gas-phase dissociative electron attachment e⁻ + Me2NNH2 → CH3NNH2⁻ + CH3, parent molecule: 1,1-dimethylhydrazine
functional: r²SCAN-D4//ωB97X-D3(BJ)
remark: not checked against measurements
thermochemical onset at 0 K: 2.51 eV